r2SCAN run on Ni₄Hf₃ (R-3, no. 148) finished: volume = 15.0 Å³/atom